{"compound": "C in an interstitial site at the commensurate Al3Sc(111)/low-quartz SiO2(0001) interface with O termination on the SiO2 side", "system": "solute coverage 1 atom per 0.87 nm², 3:4 coincidence cell, 30° rotation, SiO2 strained 1.7% and 1.7%", "method": "RPBE", "remark": "not checked against measurements; an idealized interface, with no sites tried inside the SiO2; the partner has distorted; a lower structure may exist", "segregation energy from an interstitial site in bulk Al3Sc (negative if bound) (most stable site) [eV]": -1.24}
{"compound": "interstitial B at the Σ5 (310)[001] STGB in L1_2-ordered Al3Sc", "system": "one segregated atom for every 1.06 nm² of boundary", "method": "DFT-PBEsol", "remark": "not checked against measurements", "segregation energy from an interstitial site in bulk Al3Sc (negative if bound) (most stable site) [eV]": -1.01}